Computed values

Formula; Case; Functional; Remark; Energy of the final state relative to the neutral passivated site alone and H2 in the gas [eV]
threefold-coordinated N with a dangling bond (bonded to two Al and one Ga) near Si3N4/Al0.25Ga0.75N interfaces on polar Al0.25Ga0.75N faces; 0.8 Å into the Al0.25Ga0.75N from interface 2, the N face, (000-1), of Al0.25Ga0.75N against Si3N4, total charge 0, reaction: N-H + H′2 → N-H′ + HH′; HSE; "one path at one site in one model; an end point may not be fully relaxed; the path dips below its end; not checked against measurements"; 0.41
Ga DB backed by three N atoms near the interface of SiO2 with the polar faces of GaN; 0.7 Å into the GaN from interface 1, the Ga face, (0001), of GaN against SiO2, total charge 0, reaction: Ga-H + H′2 → Ga-H′ + HH′; r²SCAN+rVV10; "one path at one site in one model; an end point may not be fully relaxed; the path dips below its end; not checked against measurements"; -0.05
dangling bond on a silicon atom with two Si and one O nearest neighbors, in the vicinity of the HfO2/Si(001) interface; 0.6 Å into the Si from interface 2, the lower (001) face of Si against HfO2, total charge 0, reaction: Si-H + H′2 → Si-H′ + HH′; HSE; "one path at one site in one model; the products have a lower arrangement; this method missed its lab check"; 0.82
near-interface N dangling bond with two Si back bonds for Si3N4 on polar-oriented GaN; 2.4 Å into the amorphous Si3N4 from interface 2, the N face, (000-1), of GaN against Si3N4, total charge 0, reaction: N-H + H′2 → N-H′ + HH′; r²SCAN; "one path at one site in one model; an end point may not be fully relaxed; not checked against measurements"; 0.37